Calculated properties

We ran ωB97X-D3(BJ) on gaseous AsF2Cl⁻ (doublet, anion of: chlorodifluoroarsine) and found that its minimum center–ligand bond length r(As–F) is 1.759 Å, its maximum centre-to-ligand As–F distance is 1.859 Å, its r(As-Cl) is 2.566 Å, its minimum Cl-As-F angle is 87 deg, its maximum Cl-As-F angle is 176 deg and its fluorine–arsenic–fluorine angle is 88 deg.